First-principles data

* RuPt5 (P4/mmm), (110) surface, 3.9 Å film: DFT-HSE06 calculated band gap 0.00 eV
* BaCu2Sb2Se6(010) slab (P-1, no. 2), 13.6 Å film: DFT (LDA) (remark: doubtful: it includes the strain energy of another functional's geometry) surface energy per unit area 0.16 J m⁻²
* Ta11Nb(010) slab (Cmmm, no. 65), 7.0 Å film: r2SCAN+SOC electronic density of states near the Fermi level (within about 0.2 eV) 1.339 states/eV per atom
* YbZn11 (I41/amd), Au substituting for Zn (site 1 of 3), 1 in 22: MACE-MPA-0 (machine-learned potential) substitutional energy -0.54 eV
* Y3Ru2Au (P4/mmm, no. 123): DFT-r2SCAN electronic density of states near the Fermi level (within about 0.2 eV) 0.507 states/eV per atom
* LuO2(010) slab (C2/m, no. 12), 7.1 Å film: DFT-PBEsol surface energy per unit area 1.49 J m⁻²
* Ba8Au2AgP (P2/m, no. 10), neutral Au monovacancy (V_Au), 24-atom cell: DFT-PBEsol mean outward displacement of first-shell atoms from the defect site 0.042 Å, maximum displacement of a host atom from its unrelaxed position 0.066 Å
* Ba2IrZnO6 (Fm-3m, no. 225), Cl incorporated on the O sublattice (Cl_O), 1 in 18: BEEF-vdW (remark: not the ground state; doubtful: it includes the strain energy of another functional's geometry) substitutional energy 1.53 eV
* YNi3AlB (P6/mmm): BEEF-vdW electronic density of states near the Fermi level (within about 0.4 eV) 0.617 states/eV per atom
* MgYCu4 (F-43m, no. 216), Pt incorporated on the Cu sublattice (Pt_Cu), 1 in 16: r2SCAN+rVV10 electronic density of states near the Fermi level (within about 0.4 eV) 0.455 states/eV per atom
* NbSn2Te3SSe2 (Cm, no. 8): DFT-r2SCAN (remark: doubtful: it includes the strain energy of another functional's geometry) E_f -0.43 eV/atom
* MgYAu2Zn2(11-20) slab (P-3m1, no. 164), 4.4 Å film: DFT-r2SCAN workfunction 4.13 eV
* LaRh2Si2N (I4/mmm, no. 139): DFT-PBEsol electronic density of states near the Fermi level (within about 0.4 eV) 0.410 states/eV per atom
* Pt2Cu3 (P4_2/m, no. 84): DFT-PBEsol electronic density of states near the Fermi level (within about 0.4 eV) 0.651 states/eV per atom
* Co3Pd2Ni3(11-20) slab (R3m, no. 160), 5.1 Å film: DFT-r2SCAN surface energy per unit area 1.99 J m⁻²
* Zn4Cd6SeSTe8 (P1, no. 1): DFT (LDA) hole effective mass m_h* harmonically averaged over directions 0.153 m0
* Mg2BeCd3Te6 (P3m1, no. 156), Sb incorporated on the Te sublattice (Sb_Te) (site 3 of 6), 16.7% Sb: DFT-PBEsol (remark: doubtful) total magnetization of the cell 0.126 μB, maximum site-projected spin moment 0.044 μB
* MnB (I4_1/amd, no. 141), Ni incorporated on the Mn sublattice (Ni_Mn), 1 in 16: r2SCAN+rVV10 electronic density of states near the Fermi level (within about 0.4 eV) 0.342 states/eV per atom, spin polarization near E_F -9.62 %, total magnetization of the cell 32.69 μB, maximum site-projected spin moment 2.384 μB
* Zr4Ta2C5 (C2/m), S substituting for C (site 2 of 3), 1 in 15: DFT-HSE06 electronic density of states near the Fermi level (within about 0.4 eV) 0.240 states/eV per atom
* Ti2FeIr(110) slab (P4/mmm, no. 123), 6.3 Å film: DFT-PBEsol electronic density of states near the Fermi level (within about 0.2 eV) 0.838 states/eV per atom, maximum site-projected spin moment 0.000 μB
* Ni3AlTe4 (I-42m): BEEF-vdW electronic density of states near the Fermi level (within about 0.4 eV) 0.915 states/eV per atom
* BaPd2Al9 (P6/mmm, no. 191): DFT-PBEsol electronic density of states near the Fermi level (within about 0.4 eV) 0.361 states/eV per atom
* LaZrGe (P4/nmm), neutral Zr-on-La antisite, 24-atom cell: DFT (LDA) electronic density of states near the Fermi level (within about 0.4 eV) 1.185 states/eV per atom
* La2Pd6P (R-3m, no. 166): DFT-PBEsol C33 189.4 GPa, C44 30.26 GPa, Hill-averaged Poisson ratio 0.385, polycrystalline longitudinal sound velocity 4.311 km/s, polycrystalline transverse sound velocity 1.862 km/s, elastic-constant Debye temperature T_D 239.2 K
* Chevrel-phase Mo3S4, Nb incorporated on the Mo sublattice (Nb_Mo), 1 in 12: PET-OMat-S (machine-learned potential) substitutional energy -0.37 eV
* Sc2Fe4SiGeC2 (Amm2): BLYP (remark: doubtful: it includes the strain energy of another functional's geometry) ScFe2SiC–ScFe2GeC mixing energy (Cmcm endmembers as reference) 8.454 meV atom⁻¹
* InCl3 (C2/m): PET-OMat-S+D3(BJ) (machine-learned potential) Hill shear modulus 8.67 GPa, isotropic Young's modulus in the Voigt–Reuss–Hill (VRH) scheme 21.98 GPa, Hill-averaged Poisson ratio 0.268
* MgRh2Pt (P4/mmm, no. 123), Pd incorporated on the Rh sublattice (Pd_Rh), 1 in 16: r2SCAN+SOC (remark: doubtful: it includes the strain energy of another functional's geometry) substitutional energy -0.23 eV
* Cu2HgSnTe4 (I-42m), Pd substituting for Hg, 1 in 4: DFT-PBEsol (remark: doubtful: it includes the strain energy of another functional's geometry) substitutional energy 0.44 eV
* SnMoSe4, sheet: HISS calculated energy separation between the highest filled and lowest empty states 0.000 eV
* CaGeTe2 (R-3m, no. 166), As incorporated on the Te sublattice (As_Te), 1 in 14: DFT-r2SCAN substitutional energy 1.29 eV
* YRh2B2C(100) slab (I4/mmm, no. 139), 3.7 Å film: DFT-HSE06 electronic density of states near the Fermi level (within about 0.2 eV) 0.248 states/eV per atom